DFT results

1. FrTl3Cl4 (space group Cmmm): r2SCAN+rVV10 shifted to the HSE06 gap refractive index at long wavelengths 1.94, electronic permittivity 3.76, refractive index at 589 nm 2.00, birefringence at long wavelengths 0.005, birefringence at 589 nm 0.005, Abbe number 20
2. C18H12ClN2O2Rh (space group P-1): r2SCAN+rVV10 shifted to the HSE06 gap refractive index at long wavelengths 2.00, electronic permittivity 4.02, refractive index at 589 nm 2.22, birefringence at long wavelengths 0.630, birefringence at 589 nm 0.989, onset of direct absorption at 1 per μm 2.72 eV
3. Rb2UI5Cl (space group I4mm): r2SCAN+U shifted to the HSE06 gap refractive index at long wavelengths 1.86, electronic permittivity 3.47, refractive index at 589 nm 1.93, birefringence at long wavelengths 0.043, birefringence at 589 nm 0.058, onset of direct absorption at 1 per μm 2.69 eV
4. Na3Ac2BiS6 (space group C2/m): r2SCAN shifted to the HSE06 gap with spin–orbit coupling refractive index at long wavelengths 2.42, electronic permittivity 5.84, refractive index at 589 nm 2.62, birefringence at long wavelengths 0.127, birefringence at 589 nm 0.166, Abbe number 7.5
5. NbTcS4 (space group Pm): r2SCAN+rVV10 shifted to the HSE06 gap refractive index at long wavelengths 3.47, electronic permittivity 12.0, refractive index at 589 nm 4.90, birefringence at long wavelengths 0.807, birefringence at 589 nm 2.746, onset of direct absorption at 1 per μm 1.91 eV
6. SrPbBr4 (space group C2/m): r2SCAN shifted to the HSE06 gap with spin–orbit coupling refractive index at long wavelengths 1.99, electronic permittivity 3.98, refractive index at 589 nm 2.08, birefringence at long wavelengths 0.089, birefringence at 589 nm 0.107, Abbe number 14
7. BaSr2CdO4 (space group Cmcm): r2SCAN shifted to the HSE06 gap refractive index at long wavelengths 1.92, electronic permittivity 3.67, refractive index at 589 nm 1.96, birefringence at long wavelengths 0.037, birefringence at 589 nm 0.037, Abbe number 25
8. C7H8Br3N (space group P2_1/c): r2SCAN+rVV10 shifted to the HSE06 gap refractive index at long wavelengths 1.87, electronic permittivity 3.50, refractive index at 589 nm 1.94, birefringence at long wavelengths 0.176, birefringence at 589 nm 0.216, Abbe number 14
9. C6H14N4S2 (space group P-1): r2SCAN+rVV10 shifted to the HSE06 gap refractive index at long wavelengths 1.72, electronic permittivity 2.95, refractive index at 589 nm 1.75, birefringence at long wavelengths 0.205, birefringence at 589 nm 0.229, Abbe number 31
10. Pd2V2O7 (space group C2/c): r2SCAN shifted to the HSE06 gap refractive index at long wavelengths 2.23, electronic permittivity 4.99, refractive index at 589 nm 2.40, birefringence at long wavelengths 0.469, birefringence at 589 nm 0.571, onset of direct absorption at 1 per μm 2.83 eV
11. Cu2FeGeS4 (space group I-4): r2SCAN shifted to the HSE06 gap refractive index at long wavelengths 2.84, electronic permittivity 8.08, refractive index at 589 nm 3.35, birefringence at long wavelengths 0.015, birefringence at 589 nm 0.214, onset of direct absorption at 1 per μm 1.93 eV
12. CsNa2WBr8 (space group P-1): r2SCAN+U+rVV10 shifted to the HSE06 gap refractive index at long wavelengths 2.11, electronic permittivity 4.43, refractive index at 589 nm 1.87, birefringence at long wavelengths 0.397, birefringence at 589 nm 0.875, onset of direct absorption at 1 per μm 1.36 eV